Q: What does SCAN give for the (11-20) surface of V2AlC MAX phase (P63/mmc) (4.3 Å film)?
A: The work function φ is 4.22 eV.

Q: What does PW91+SOC give for MoPt2-type VPt2?
A: The calculated energy gap is 0.00 eV.

Q: What does DFT (r2SCAN) give for a NiPdGe2(100) slab (Pmn2_1) (film thickness 3.5 Å)?
A: The density of states N(E) averaged over approximately EF ± 0.2 eV is 0.619 states/eV per atom.

Q: What does DFT (r2SCAN) give for WAl5 (P6_322)?
A: The density of states N(E) averaged over approximately EF ± 0.4 eV is 0.174 states/eV per atom.

Q: What does WC give for GaB3Sb4 (P-43m)?
A: The mean atomic volume is 20.2 Å³ per atom.

Q: What does DFT-PBE give for a (001)-oriented slab of CoPt (~9 Å thick ({10-10} of the parent hexagonal lattice), outermost Pt replaced by Rh)?
A: The work function φ is 4.88 eV.

Task: estimate the DFT-PBEsol result for a Sc-on-Zr substitution (Sc_Zr) in ordered Hf0.5Zr0.5O2 (P2_1) (substitution level 1/4) (remark: doubtful: it includes the strain energy of another functional's geometry).
Answer: ΔE_sub 2.52 eV

Q: What does DFT-PBEsol give for CaLa3Sn2 (P-3m1) (remark: doubtful: it includes the strain energy of another functional's geometry)?
A: The mixing enthalpy with respect to P63/mmc La2Sn and P63/mmc Ca2Sn is 24.47 meV atom⁻¹.

Q: What does DFT-PBEsol give for the (11-20) surface of AuInSn (R-3m) (4.7 Å film) (remark: doubtful)?
A: The density of states N(E) averaged over approximately EF ± 0.2 eV is 0.505 states/eV per atom.

Task: estimate the AM05 result for Se substituting for S in CuS2 (Pa-3) (1 in 16).
Answer: density of states N(E) averaged over approximately EF ± 0.4 eV 0.495 states/eV per atom

Task: estimate the DFT-PBE result for a manganese monogermanide(001) slab (P2_13) (film thickness 9.5 Å).
Answer: surface energy γ 1.30 J m⁻²

Q: What does r2SCAN+D4 give for thallium thiogallate (P3m1)?
A: The mean atomic volume is 24.3 Å³ per atom.

Q: What does DFT (r2SCAN) give for a neutral Te-site vacancy (V_Te) (site 2 of 3) in Mg7SeTe6 (R-3m) (supercell size: 42 atoms, reference: pure elements) (remark: doubtful: it includes the strain energy of another functional's geometry)?
A: The formation enthalpy is 3.64 eV.

Task: estimate the DFT-PBEsol result for an ordered RuGe0.5Si0.5(100) slab (P2_1) (film thickness 4.8 Å).
Answer: work function φ 4.61 eV

Q: What does PBE+D3(BJ) give for a two-dimensional structure of WMoS3Se (Pm) (1-layer slab)?
A: The cleaving energy is 0.54 J m⁻².

Task: estimate the DFT-PBEsol result for neutral B in an interstitial position (B_i) in W2MoN3 (R32) (supercell of 24 atoms).
Answer: density of states N(E) averaged over approximately EF ± 0.4 eV 0.431 states/eV per atom

Q: What does spline MEAM (force field) give for a face-centered cubic titanium(001) slab (film thickness 18.3 Å)?
A: The surface energy γ is 1.51 J m⁻².
Experimentally, Ti (phase not stated) has a mean surface energy of 1.69 J/m² (solid-vapor, at the melting point).

Task: estimate the DFT-PBEsol result for a FeCo2Ni(100) slab (I-4m2) (film thickness 5.2 Å).
Answer: net magnetization 1.71 Bohr magnetons per atom

Q: What does DFT-PBE give for an ordered Hg0.5Cd0.5(11-20) slab (R-3m) (film thickness 10.6 Å)?
A: The density of states N(E) averaged over approximately EF ± 0.2 eV is 0.371 states/eV per atom.

Q: What does DFT-PBE give for Ba8Bi2AsP (Amm2)?
A: The average nearest-neighbor distance around P (CN = 9) is 3.613 Å.

Q: What does DFT (LDA) give for a Nb-on-Si substitution (Nb_Si) in iron(II) orthosilicate spinel (substitution level 1/4)?
A: The density of states N(E) averaged over approximately EF ± 0.4 eV is 0.365 states/eV per atom, the spin polarization near the Fermi level is -91.23 %, the net magnetic moment of the simulation cell (spin only) is 31 Bohr magnetons and the maximum spin magnetic moment on a single atom is 3.425 Bohr magnetons.

Task: estimate the LAK result for V10B4PbSi (I422) (remark: doubtful: it includes the strain energy of another functional's geometry).
Answer: ΔHf -0.45 eV atom⁻¹

Task: estimate the hybrid DFT (HSE06) result for a sheet of CdCl2 (R-3m) (2 layers).
Answer: E_vac − E_CBM 3.94 eV

Task: estimate the DFT (r2SCAN) result for neutral antisite Al on the Mg sublattice (Al_Mg) in MgAl2 (I4/mmm) (supercell of 27 atoms).
Answer: density of states N(E) averaged over approximately EF ± 0.4 eV 0.379 states/eV per atom